Task: estimate the PW91 result for a two-dimensional crystal of Sn2TeSSe2 (+1.5% equibiaxial in-plane strain) (remark: doubtful).
Answer: work function φ 5.29 eV

Task: estimate the r²SCAN result for GeSb2SeTe3 (Imm2, No. 44) (at a pressure of 3 GPa).
Answer: unit-cell parameter a 5.851 Å, unit-cell parameter b 5.955 Å, lattice parameter c 11.75 Å, calculated density 6.311 g/cm^3, average nearest-neighbor distance 2.757 Å and shortest Se nearest-neighbour distance 2.437 Å